Formula & System & Functional & Remark & Segregation energy from its most stable site in bulk Ru (negative if bound) [eV] \\
\hline
B diffusing along the (11-24)[1-100] STGB of hcp Ru & - & r2SCAN & this method missed its lab check & -2.31 \\
Mo diffusion along the Ru(0001)/Ti-terminated TiN(111) coincidence interface & 16:13 coincidence cell, rotation angle 13.9°, TiN strained by 0.3% and 0.3% & r2SCAN & this method missed its lab check; an idealized interface & -0.11 \\